compound, symmetry, functional, result, measured
anatase-type tin(IV) oxide, -, GGA-PBEsol, D_calc 6.050 g/cm^3; nearest-neighbor distance averaged over all atoms 2.065 Å; unit cell dimension a 4.015 Å; cell length c 10.26 Å; mean Sn-site bond distance (CN = 6) 2.071 Å, "SnO2 (cassiterite, P42/mnm): density 6.99 g/cm³ (gem-quality mineral)"
cubic ordered Al0.25Ga0.75N, P-43m, GGA-PBEsol, D_calc 5.446 g/cm^3; nearest-neighbor distance averaged over all atoms 1.915 Å; unit cell dimension a 4.466 Å; mean Ga-site bond distance (CN = 4) 1.947 Å, -
In5BN3P3, Cm, GGA-PBEsol, D_calc 5.547 g/cm^3; nearest-neighbor distance averaged over all atoms 2.099 Å; unit cell dimension a 13.65 Å; length of lattice vector b 3.688 Å; cell length c 8.930 Å; conventional unit cell angle β 106.4 degrees, -
trigonal ScGa2N3, P3m1, GGA-PBE, D_calc 4.928 g/cm^3; nearest-neighbor distance averaged over all atoms 1.991 Å; unit cell dimension a 3.295 Å; cell length c 8.113 Å; mean Sc-site bond distance (CN = 4) 2.070 Å, -